{"compound": "non-crystalline InGaZnO4 formed by cooling at 3 kelvin per picosecond", "system": "O atom (bonded to 1 In, 1 Ga and 2 Zn at 1.85 to 2.25 Å), pristine, quenched model 6", "method": "LAK on r2SCAN geometries", "remark": "such values missed their lab check; a learned potential made the glass", "¹⁷O C_Q [MHz]": 2.36}